Relaxed structures from a DFT study of interstitial O near the interface of amorphous ZrO2 on amorphous Al2O3

They can include metastable forms and reference structures, such as a clean host or a free molecule. Learned potentials proposed many of the starting structures, and made any amorphous part.

A periodic cell (Al52O159Zr40, charge +2), relaxed in r2SCAN:
251
Lattice="11 0 0 0 11 0 0 0 23.5601" pbc="T T T"
O 0.66 4.502 0.143
Al 3.245 7.13 0.073
Zr 10.975 6.546 0.162
Zr 4.59 2.24 0.398
Zr 1.074 9.448 0.366
O 9.565 3.08 0.519
O 2.282 0.129 0.591
O 3.689 5.41 0.559
O 7.003 7.226 0.568
Zr 8.095 1.761 0.823
O 10.045 8.282 1.06
Zr 7.982 8.904 1.084
Zr 4.45 9.983 1.066
O 1.634 7.537 1.279
O 4.323 7.781 1.42
O 8.557 10.9 1.444
O 7.393 4.973 1.614
O 0.809 1.916 1.665
O 6.262 9.804 1.83
Zr 5.326 5.802 1.859
O 4.311 1.063 1.982
O 4.974 3.657 1.981
Zr 10.964 3.782 2.142
O 10.167 5.855 2.13
O 0.772 9.77 2.407
O 6.952 1.584 2.621
Zr 2.07 0.583 2.751
O 3.35 9.865 2.802
O 1.592 4.283 3.048
Zr 10.592 8.031 3.053
Zr 2.892 7.915 3.216
O 8.431 8.894 3.157
Zr 8.262 5.312 3.413
O 3.894 6.162 3.371
O 6.593 6.655 3.437
Zr 5.183 2.394 3.548
Zr 7.406 10.756 3.499
O 9.461 3.575 3.571
O 1.195 7.026 3.885
O 3.297 1.588 4.104
O 9.091 0.706 4.187
O 6.897 3.847 4.211
O 9.352 6.946 4.422
O 0.98 0.754 4.471
O 4.373 3.906 4.649
Zr 2.622 4.999 4.567
O 6.033 9.546 4.571
Zr 7.401 7.892 4.929
Zr 8.353 2.474 5.016
O 10.868 8.949 4.963
O 6.536 1.359 5.189
O 3.298 8.283 5.26
Zr 10.428 10.823 5.486
O 1.774 3.416 5.647
O 7.579 5.832 5.647
O 8.418 9.685 5.69
Zr 2.357 1.477 5.932
Zr 5.784 4.762 5.925
O 1.508 5.922 6.117
Zr 10.826 7.114 6.051
Zr 4.607 9.538 6.063
O 4.151 0.518 6.331
O 10.039 1.934 6.283
O 10.143 5.098 6.276
O 3.995 5.723 6.441
O 5.79 7.708 6.432
O 7.664 3.386 6.735
O 1.437 10.842 6.749
O 4.884 3.225 7.144
O 7.058 7.904 7.099
Zr 0.711 4.139 7.205
Zr 5.856 1.434 7.398
O 1.052 8.112 7.398
Zr 8.448 5.177 7.519
Zr 2.852 6.969 7.486
O 10.066 10.443 7.564
O 9.481 7.214 7.725
Zr 7.978 9.736 7.651
O 5.896 10.249 7.748
O 7.867 0.795 7.822
O 1.546 2.309 7.943
O 6.364 5.334 7.925
O 3.603 8.877 7.957
Zr 9.696 1.579 8.272
Zr 0.987 9.893 8.376
O 10.004 3.728 8.451
O 1.481 5.546 8.503
O 4.176 1.04 8.979
Zr 5.055 4.247 8.958
O 6.252 2.548 9.185
O 3.913 6.249 9.408
Zr 4.418 10.029 9.505
O 0.108 0.657 9.559
O 8.537 5.546 9.598
O 8.684 9.294 9.569
O 3.193 3.72 9.703
Zr 2.286 1.765 9.804
Zr 9.475 7.305 9.899
O 2.323 10.505 9.858
O 1.679 7.71 10.101
O 0.387 8.417 10.11
O 5.962 8.492 10.1
O 9.038 2.107 10.153
Zr 2.053 5.344 10.402
O 0.892 3.665 10.626
Zr 9.609 4.006 10.635
O 5.934 10.941 10.698
Zr 5.639 1.9 11.006
O 5.542 4.154 11.025
Zr 4.767 7.182 11.048
O 10.707 5.987 11.068
Zr 7.437 9.625 11.201
O 3.749 8.928 11.293
Zr 10.258 0.873 11.49
O 3.734 1.707 11.466
O 8.548 7.802 11.61
O 1.344 1.44 11.8
Zr 1.683 9.01 11.835
O 8.297 0.337 11.953
O 3.154 6.179 12.026
O 8.272 4.397 12.129
O 6.306 6.512 12.213
O 10.246 2.766 12.289
Al 6.563 4.742 12.285
O 0.017 10.098 12.304
Al 0.957 3.194 12.384
Al 2.804 1.275 12.94
O 6.495 2.148 12.855
Al 10.801 6.255 12.865
Al 7.647 7.324 13.147
O 1.096 7.492 13.062
O 7.056 9.082 13.144
O 0.801 4.822 13.184
O 2.175 10.48 13.421
Al 8.146 1.364 13.497
O 2.281 2.924 13.575
O 9.16 6.259 13.671
O 4.293 0.651 13.805
O 9.87 0.769 13.839
Al 2.782 6.599 13.782
O 6.648 4.607 14.049
O 3.548 8.222 14.089
Al 0.342 10.708 14.11
Al 8.431 4.55 14.185
Al 5.657 1.581 14.353
O 8.664 2.819 14.458
O 4.417 5.886 14.528
Al 3.658 10.038 14.468
O 7.047 0.493 14.665
Al 6.894 9.724 14.802
Al 1.565 4.102 14.868
O 6.822 7.294 14.883
O 0.885 1.208 15.095
Al 10.242 2.136 15.104
Al 4.942 7.557 15.133
O 2.006 5.842 15.248
Al 5.402 4.638 15.286
O 5.229 9.472 15.359
O 10.833 9.643 15.403
O 5.216 2.835 15.529
O 10.843 3.858 15.453
O 8.233 9.195 15.82
O 8.436 5.204 15.968
O 3.097 10.811 15.966
Al 8.198 7.335 16.111
O 2.398 3.197 16.194
Al 2.204 1.347 16.256
O 9.972 7.091 16.381
O 9.633 1.224 16.499
Al 10.239 5.198 16.613
Al 9.314 10.425 16.567
Al 0.057 8.458 16.697
O 4.331 7.335 16.787
O 5.832 4.89 17.042
Al 2.272 6.263 17.001
Al 5.489 2.436 17.316
O 1.629 7.927 17.346
Al 4.307 10.357 17.255
O 5.296 0.76 17.457
O 7.238 2.855 17.503
Al 7.628 4.656 17.496
O 0.717 5.507 17.525
Al 8.491 1.659 17.749
O 7.332 7.162 17.668
O 10.341 9.695 17.824
O 8.008 10.976 17.81
O 2.47 1.544 17.961
Al 2.522 3.394 17.99
Al 5.585 7.625 17.979
O 9.569 4.377 18.108
O 3.182 5.188 18.093
O 5.511 9.353 18.178
O 2.932 10.083 18.419
O 4.391 3.168 18.59
Al 4.895 4.981 18.645
Al 2.099 8.658 18.898
Al 6.869 10.233 18.896
O 1.133 3.549 19.137
Al 0.118 5.05 19.21
O 7.573 5.102 19.236
O 9.083 2.058 19.33
O 5.295 6.594 19.354
Al 10.656 10.378 19.437
Al 2.63 0.512 19.485
Al 7.962 6.945 19.46
O 9.695 6.847 19.656
O 7.616 8.829 19.698
O 0.805 0.645 19.754
Al 8.777 3.837 19.781
O 0.648 8.987 19.861
O 1.089 6.243 20.161
O 3.024 7.913 20.166
O 6.655 0.419 20.274
Al 0.939 2.323 20.4
O 2.696 2.01 20.495
O 5.308 4.436 20.463
Al 3.936 3.215 20.595
Al 10.963 7.546 20.604
O 9.399 10.773 20.581
Al 8.217 1.273 20.726
O 10.222 4.237 20.74
O 3.699 10.635 20.777
Al 2.65 6.305 21.006
O 7.808 3.045 21.08
Al 5.667 6.082 21.195
O 7.228 6.939 21.194
O 2.939 4.526 21.355
Al 7.199 8.681 21.406
Al 3.916 8.875 21.393
Al 5.237 0.271 21.451
O 5.022 2.221 21.615
O 5.617 9.355 21.701
Al 6.341 3.462 21.862
O 4.274 6.951 21.952
O 0.379 2.399 22.106
O 0.008 8.063 22.313
Al 9.467 10.599 22.332
O 8.398 0.981 22.503
Al 10.276 3.84 22.548
O 6.309 5.066 22.627
O 8.339 9.265 22.618
O 1.893 6.345 22.66
O 9.346 5.496 22.956
O 3.051 8.922 23.045
Al 2.432 4.542 23.121
O 0.005 10.946 23.085
O 5.076 0.333 23.237
O 2.699 2.765 23.442
Al 1.212 1.518 23.488
O 6.547 2.692 23.522
Al 7.682 5.7 23.537

A periodic cell (Al52O159Zr40, charge +2), relaxed in r2SCAN:
251
Lattice="11 0 0 0 11 0 0 0 23.5601" pbc="T T T"
Al 3.294 7.098 0.046
O 0.708 4.466 0.096
Zr 0.042 6.511 0.109
Zr 1.134 9.428 0.328
Zr 4.613 2.24 0.392
O 2.34 0.117 0.534
O 9.612 3.064 0.48
O 3.73 5.37 0.527
O 7.1 7.217 0.523
Zr 8.123 1.798 0.791
Zr 4.506 9.957 0.974
O 10.1 8.201 1.074
Zr 8.084 8.845 1.096
O 1.643 7.537 1.214
O 4.408 7.731 1.373
O 7.49 4.931 1.509
O 8.595 10.93 1.453
O 0.834 1.847 1.617
Zr 5.39 5.725 1.806
O 6.321 9.757 1.751
O 4.378 1.059 1.971
O 5.045 3.64 1.969
Zr 0.022 3.708 2.12
O 10.289 5.778 2.092
O 0.786 9.784 2.349
Zr 2.075 0.526 2.713
O 7.04 1.664 2.65
O 3.381 9.851 2.656
O 1.661 4.168 2.999
Zr 10.837 7.889 3.009
Zr 3.182 7.901 3.235
O 8.531 8.954 3.18
Zr 8.368 5.293 3.27
Zr 7.472 10.781 3.33
O 4.083 6.085 3.358
O 6.752 6.638 3.38
Zr 5.171 2.354 3.563
O 9.501 3.492 3.551
O 1.527 6.905 3.705
O 3.312 1.489 4.109
O 7.029 3.998 4.259
O 9.446 6.868 4.331
O 0.949 0.761 4.451
Zr 2.559 5.073 4.529
O 8.934 0.57 4.582
O 4.357 3.866 4.607
O 6.237 9.685 4.554
O 0.155 8.847 4.838
Zr 7.468 7.918 4.895
Zr 8.34 2.536 5.134
O 3.596 8.435 5.153
O 6.394 1.633 5.266
Zr 10.563 10.637 5.468
O 1.815 3.451 5.655
Zr 2.373 1.482 5.922
Zr 5.709 4.753 5.854
O 7.388 6.102 5.961
O 8.923 9.018 5.961
O 1.287 5.998 6.053
O 3.814 5.859 6.161
Zr 10.54 7.237 6.193
Zr 4.83 9.568 6.222
O 10.071 2.328 6.339
O 9.955 5.208 6.348
O 4.169 0.534 6.419
O 6.532 8.488 6.722
O 1.428 10.845 6.728
O 7.429 3.584 6.827
Zr 0.57 4.143 7.099
O 4.773 3.351 7.188
Zr 5.844 1.579 7.426
O 0.967 8.164 7.426
Zr 2.738 6.96 7.451
O 10.074 10.553 7.536
O 7.929 0.88 7.554
Zr 7.932 9.743 7.644
Zr 8.391 5.235 7.679
O 5.458 5.877 7.703
O 9.33 7.228 7.912
O 3.686 8.83 7.934
O 1.431 2.333 7.969
O 5.905 10.505 8.014
Zr 9.724 1.635 8.252
Zr 0.948 9.956 8.419
O 9.935 3.804 8.515
O 1.426 5.512 8.455
O 6.504 5.785 8.719
Zr 4.922 4.327 9.015
O 4.133 1.179 9.086
O 6.231 2.651 9.21
O 3.711 6.307 9.471
Zr 4.391 10.104 9.543
O 0.07 0.637 9.588
O 8.547 9.354 9.554
Zr 2.237 1.829 9.831
O 3.127 3.78 9.766
O 8.565 5.561 9.76
O 2.313 10.557 9.816
Zr 9.421 7.353 10.014
O 9.029 2.098 10.133
O 1.596 7.764 10.081
O 0.315 8.493 10.137
O 5.884 8.555 10.133
Zr 1.932 5.425 10.409
O 0.829 3.692 10.663
Zr 9.591 3.994 10.68
O 5.794 10.982 10.859
Zr 5.539 1.975 11.015
Zr 4.703 7.202 11.042
O 5.438 4.188 11.1
O 10.717 6.051 11.124
Zr 7.325 9.684 11.24
O 3.671 8.943 11.305
Zr 10.213 0.865 11.505
O 3.652 1.787 11.523
O 8.494 7.901 11.678
O 1.284 1.448 11.824
Zr 1.636 8.994 11.88
O 8.247 0.363 11.964
O 3.076 6.224 12.051
O 8.232 4.399 12.177
O 6.261 6.548 12.22
O 10.195 2.753 12.322
Al 6.521 4.779 12.3
O 10.973 10.098 12.327
Al 0.904 3.205 12.412
O 6.446 2.164 12.864
Al 10.761 6.278 12.928
Al 2.744 1.291 12.971
O 1.052 7.515 13.136
O 0.725 4.825 13.225
Al 7.573 7.367 13.18
O 6.942 9.117 13.179
O 2.133 10.48 13.427
Al 8.097 1.389 13.509
O 2.226 2.942 13.597
O 9.102 6.296 13.689
O 4.237 0.668 13.831
Al 2.76 6.612 13.812
O 9.817 0.765 13.86
O 6.609 4.637 14.064
O 3.529 8.239 14.116
Al 0.299 10.714 14.118
Al 8.389 4.559 14.18
Al 5.609 1.601 14.354
O 8.624 2.831 14.483
Al 3.613 10.051 14.476
O 4.383 5.905 14.554
O 7.001 0.519 14.685
Al 6.848 9.758 14.84
Al 1.527 4.102 14.885
O 6.778 7.309 14.91
O 0.855 1.21 15.091
Al 10.206 2.138 15.11
Al 4.914 7.57 15.16
Al 5.372 4.655 15.299
O 1.978 5.839 15.261
O 5.185 9.503 15.427
O 10.807 9.643 15.411
O 5.184 2.857 15.535
O 10.815 3.849 15.478
O 8.211 9.196 15.81
O 8.415 5.216 15.972
O 3.046 10.798 15.974
Al 8.187 7.327 16.106
O 2.375 3.194 16.198
Al 2.178 1.339 16.257
O 9.965 7.087 16.374
O 9.617 1.214 16.504
Al 10.219 5.194 16.616
Al 9.307 10.414 16.561
Al 0.049 8.45 16.695
O 4.329 7.347 16.818
O 5.827 4.903 17.049
Al 2.248 6.251 17.009
Al 4.331 10.324 17.206
Al 5.475 2.427 17.304
O 1.623 7.92 17.335
O 5.273 0.757 17.412
O 7.221 2.849 17.511
Al 7.621 4.649 17.498
O 0.699 5.501 17.531
Al 8.47 1.645 17.745
O 7.345 7.17 17.679
O 10.325 9.676 17.824
O 8 10.958 17.81
O 2.467 1.537 17.956
Al 2.52 3.383 17.984
Al 5.6 7.626 17.991
O 9.557 4.358 18.098
O 3.176 5.187 18.095
O 5.533 9.352 18.197
O 2.965 10.064 18.401
O 4.383 3.164 18.582
Al 4.892 4.98 18.638
Al 2.122 8.649 18.876
Al 6.899 10.2 18.918
O 1.139 3.536 19.129
Al 0.12 5.036 19.21
O 7.584 5.101 19.241
O 9.088 2.041 19.316
O 5.314 6.587 19.361
Al 10.671 10.361 19.424
Al 2.657 0.489 19.46
Al 7.986 6.933 19.462
O 9.72 6.827 19.645
O 0.828 0.617 19.735
O 7.639 8.803 19.731
Al 8.786 3.821 19.764
O 0.67 8.973 19.839
O 3.046 7.895 20.143
O 1.107 6.224 20.153
O 6.68 0.403 20.272
Al 0.962 2.292 20.371
O 5.331 4.418 20.44
O 2.717 1.981 20.48
Al 3.955 3.19 20.559
Al 10.99 7.534 20.583
O 9.415 10.759 20.567
Al 8.238 1.262 20.718
O 10.235 4.218 20.715
O 3.735 10.611 20.759
Al 2.679 6.284 20.972
O 7.825 3.034 21.07
Al 5.692 6.062 21.171
O 7.268 6.909 21.221
O 2.966 4.504 21.317
Al 5.26 0.27 21.431
Al 7.232 8.656 21.444
Al 3.955 8.851 21.363
O 5.042 2.207 21.582
O 5.646 9.337 21.725
Al 6.348 3.449 21.83
O 4.306 6.932 21.925
O 0.403 2.37 22.07
O 0.044 8.05 22.288
Al 9.502 10.596 22.316
O 8.432 0.975 22.493
Al 10.321 3.82 22.513
O 6.311 5.05 22.611
O 1.943 6.321 22.631
O 8.389 9.259 22.634
O 9.401 5.477 22.902
O 3.106 8.895 23.02
Al 2.468 4.512 23.082
O 0.046 10.923 23.053
O 5.127 0.351 23.212
Al 1.25 1.482 23.438
O 2.728 2.741 23.411
Al 7.731 5.705 23.432
O 6.566 2.685 23.491

A periodic cell (Al52O159Zr40, charge +2, net moment 2 μB), relaxed in r2SCAN:
251
Lattice="11 0 0 0 11 0 0 0 23.5601" pbc="T T T"
O 0.74 4.481 0.097
Zr 0.044 6.523 0.127
Zr 1.159 9.44 0.34
Zr 4.639 2.266 0.401
O 2.387 0.122 0.532
O 9.666 3.084 0.478
O 3.727 5.382 0.492
O 7.147 7.299 0.483
Zr 8.15 1.86 0.791
Zr 4.524 9.946 0.928
O 10.113 8.246 1.11
Zr 8.092 8.931 1.096
O 1.719 7.536 1.201
O 4.424 7.746 1.3
O 7.497 4.951 1.383
O 8.554 0.002 1.512
O 0.926 1.874 1.632
Zr 5.374 5.745 1.772
O 6.304 9.771 1.836
O 4.363 1.12 1.999
O 5.047 3.701 1.964
O 10.292 5.761 2.044
Zr 0.108 3.73 2.122
O 0.891 9.758 2.405
O 7.018 1.754 2.634
O 3.462 9.873 2.635
Zr 2.203 0.584 2.723
O 1.682 4.283 3.063
Zr 8.407 5.242 3.114
Zr 3.043 7.904 3.071
Zr 10.772 7.998 3.079
O 8.513 9.041 3.183
O 4.006 6.149 3.318
O 6.778 6.597 3.254
Zr 7.366 10.896 3.371
O 9.516 3.467 3.469
Zr 5.152 2.47 3.603
O 1.381 6.988 3.77
O 3.317 1.646 4.124
O 7.06 4.095 4.3
O 9.385 6.852 4.265
O 1.027 0.831 4.447
O 8.89 0.555 4.564
Zr 2.577 5.15 4.626
Zr 7.496 7.919 4.626
O 4.395 4.007 4.669
O 6.287 9.623 4.783
O 10.856 8.965 4.928
O 3.45 8.432 4.995
Zr 8.334 2.581 5.094
O 6.392 1.579 5.16
Zr 10.613 10.868 5.482
O 1.786 3.49 5.627
Zr 2.352 1.533 6.007
Zr 5.706 4.822 6.021
O 7.419 6.266 6.02
O 6.117 6.973 6.048
O 1.256 5.986 6.13
Zr 4.609 9.512 6.105
O 4.121 0.42 6.215
Zr 10.489 7.191 6.214
O 8.577 8.666 6.219
O 10.089 2.175 6.309
O 9.859 5.144 6.28
O 3.808 5.799 6.477
O 7.573 3.478 6.764
O 1.341 10.931 6.797
Zr 0.533 4.144 7.093
O 4.768 3.231 7.166
Zr 5.751 1.431 7.384
O 0.951 8.162 7.413
O 9.934 10.548 7.485
O 7.792 0.873 7.621
Zr 2.627 6.885 7.695
Zr 7.92 9.77 7.73
O 5.884 10.207 7.738
Zr 8.362 5.158 7.807
O 1.5 2.397 7.901
O 3.711 8.729 7.891
O 9.57 6.983 8.011
O 6.288 5.268 8.055
Zr 9.576 1.66 8.271
O 9.906 3.77 8.509
O 1.431 5.377 8.528
Zr 0.707 9.881 8.495
O 3.921 0.929 8.745
O 7.429 7.988 8.934
Zr 4.966 4.143 9.065
O 6.096 2.379 9.213
O 4.014 6.012 9.448
O 0.013 0.751 9.519
Zr 4.276 10.026 9.485
Zr 2.203 1.752 9.744
O 8.584 9.657 9.672
O 3.115 3.613 9.838
O 8.425 5.485 9.809
O 2.181 10.394 9.828
Zr 9.408 7.4 10.047
O 0.022 8.723 10.069
O 8.912 2.119 10.156
O 2.2 7.394 10.215
O 5.797 8.501 10.151
Zr 2.009 5.332 10.484
O 5.845 10.949 10.547
O 0.731 3.707 10.665
Zr 9.561 4.007 10.723
O 5.573 4.01 11.091
O 10.611 6.063 11.143
Zr 4.459 7.166 11.08
Zr 5.672 1.861 11.162
Zr 7.265 9.688 11.303
O 3.74 1.516 11.384
O 3.717 9.048 11.374
Zr 10.154 0.816 11.494
Zr 1.542 8.929 11.574
O 1.294 1.424 11.723
O 8.398 7.93 11.691
O 8.134 0.399 12.01
O 8.233 4.391 12.25
O 3.213 5.936 12.191
O 6.163 6.535 12.204
O 10.172 2.669 12.331
Al 6.511 4.793 12.317
O 10.932 10.092 12.31
Al 0.881 3.141 12.376
Al 2.758 1.2 12.87
Al 10.764 6.27 12.93
O 6.447 2.144 13.006
O 1.128 7.454 13.022
O 0.685 4.766 13.205
Al 7.498 7.355 13.176
O 6.859 9.127 13.219
O 2.118 10.453 13.367
O 2.242 2.877 13.518
Al 8.092 1.365 13.602
O 9.087 6.32 13.707
O 4.257 0.626 13.8
Al 2.755 6.593 13.823
O 9.79 0.713 13.887
O 6.599 4.642 14.086
O 3.56 8.194 14.132
Al 0.318 10.669 14.076
Al 8.384 4.551 14.191
Al 3.573 10.011 14.428
Al 5.588 1.538 14.458
O 8.635 2.821 14.53
O 4.367 5.876 14.667
O 7.002 0.484 14.78
Al 1.529 4.067 14.833
O 6.764 7.311 14.93
Al 6.832 9.719 14.898
O 0.852 1.192 15.066
Al 10.222 2.11 15.117
O 1.938 5.818 15.243
Al 4.902 7.542 15.203
Al 5.379 4.629 15.335
O 10.823 9.622 15.399
O 10.833 3.823 15.486
O 5.164 9.49 15.48
O 5.187 2.837 15.59
O 8.226 9.17 15.828
O 3.047 10.785 15.939
O 8.422 5.209 15.988
Al 8.207 7.298 16.099
Al 2.183 1.323 16.217
O 2.389 3.179 16.156
O 9.984 7.063 16.379
O 9.641 1.198 16.525
Al 10.242 5.175 16.609
Al 9.327 10.399 16.552
Al 0.06 8.433 16.679
O 4.327 7.352 16.87
Al 2.255 6.232 16.987
O 5.856 4.896 17.079
Al 4.349 10.291 17.163
Al 5.494 2.406 17.343
O 1.631 7.901 17.319
O 5.277 0.737 17.409
Al 7.641 4.648 17.522
O 0.717 5.48 17.532
O 7.238 2.839 17.557
O 7.368 7.168 17.691
Al 8.495 1.631 17.762
O 10.345 9.658 17.818
O 8.025 10.944 17.836
O 2.47 1.53 17.924
Al 2.525 3.371 17.948
Al 5.625 7.63 18.008
O 9.574 4.359 18.11
O 3.189 5.171 18.076
O 5.548 9.352 18.217
O 2.979 10.056 18.375
O 4.383 3.151 18.589
Al 4.897 4.979 18.633
Al 2.136 8.64 18.848
Al 6.911 10.194 18.935
O 1.163 3.522 19.124
Al 0.149 5.018 19.204
O 9.119 2.041 19.332
O 7.615 5.112 19.27
Al 2.679 0.484 19.424
O 5.347 6.584 19.376
Al 10.692 10.352 19.409
Al 7.999 6.939 19.479
O 0.849 0.607 19.724
O 9.72 6.866 19.686
Al 8.81 3.821 19.772
O 7.612 8.786 19.774
O 0.7 8.974 19.841
O 1.111 6.231 20.135
O 3.068 7.892 20.114
O 6.705 0.398 20.297
Al 0.986 2.277 20.363
O 5.344 4.412 20.424
O 2.737 1.96 20.471
Al 3.964 3.182 20.536
Al 0.011 7.548 20.599
O 9.444 10.757 20.564
Al 8.261 1.269 20.727
O 10.263 4.217 20.717
O 3.776 10.61 20.734
Al 2.685 6.287 20.94
O 7.836 3.041 21.072
Al 5.691 6.06 21.157
O 2.977 4.508 21.287
O 7.295 6.896 21.297
Al 3.967 8.859 21.335
Al 5.276 0.286 21.44
Al 7.236 8.657 21.492
O 5.051 2.211 21.578
Al 6.351 3.46 21.816
O 5.649 9.337 21.791
O 4.308 6.94 21.904
O 0.442 2.375 22.07
O 0.064 8.085 22.315
Al 9.55 10.622 22.305
O 8.489 1.005 22.504
Al 10.356 3.832 22.51
O 6.278 5.059 22.602
O 1.937 6.329 22.597
O 8.411 9.312 22.645
O 9.431 5.512 22.874
Al 2.482 4.522 23.047
O 3.093 8.91 22.981
O 0.072 10.944 23.092
O 5.171 0.378 23.23
Al 7.727 5.802 23.304
Al 1.296 1.497 23.44
O 2.762 2.756 23.394
O 6.579 2.702 23.479
Al 3.3 7.104 23.549
